Simulation summary

Compound & Symmetry & System & Functional & Remark & Result \\
\hline
MgAl₂O₄ spinel & Fd3̄m & bromine-for-oxygen substitution & r2SCAN & - & nearest-neighbour Br–Al distance, charge state +2 2.43 Å; magnitude of the Br displacement from its lattice site for defect charge +2 0.60 Å \\
baddeleyite-type HfO₂ & - & complex of a niobium-for-hafnium substitution and a fluorine interstitial, most stable geometry for each charge state & DD-r2SCAN & the supercell may bias an open shell's anisotropy; not checked against measurements & biaxial strain coefficient of the formation energy ((001) plane, tensile strain positive) in charge state -1, Fermi energy at the valence-band maximum 38 meV/%; formation energy strain slope, uniaxial tension ∥ [100], q = -1, EF − E_VBM = 0 -12 meV/% \\